Calculated properties

* NiCo4 [C2/m, no. 12]: MS0 density of states within about 0.2 eV of the Fermi level 0.657 states/eV per atom, spin polarisation near the Fermi level -55.16 %, largest spin moment on one atom 1.745 μB
* Ag7Ni [Fm-3m, no. 225], Cd(Ag) defect (next to 12 Ag), 1 out of 28: r²SCAN lattice constant a 8.078 Å, mean distance from the doped site to its 12 nearest neighbours 2.869 Å, change in volume per atom 0.533 %
* delafossite CuAlO2 [R-3m], Ga substituting for Al, 1 in 7: r2SCAN+D3(BJ)-ATM calculated widest gap near the Fermi level 2.124 eV, calculated gap between filled and empty levels 2.124 eV
* Al8Cu3Co3 [P-1, no. 2]: HSE06 density of states within about 0.4 eV of the Fermi level 0.251 states/eV per atom
* HAlTeO5 [C2/c, no. 15]: SevenNet-0+D3(BJ) (machine-learned potential) volume 12 Å³/atom
* Mo2Y2Ge2C [C2/m, no. 12]: LDA (remark: doubtful: it includes the strain energy of another functional's geometry) formation energy -0.6 eV/atom
* InGa2AlP4 [Pmm2], Zn substituting for In, 1 in 4: r²SCAN lattice constant a 3.917 Å, lattice constant b 3.885 Å, lattice constant c 11.17 Å, mean distance from the doped site to its 4 nearest neighbours 2.375 Å, change in volume per atom -1.696 %
* In5As3S3 [Pm, no. 6], Cl(S) defect (2-fold site), 1 out of 9: r²SCAN calculated widest gap near the Fermi level 0.514 eV, calculated gap between filled and empty levels 0.000 eV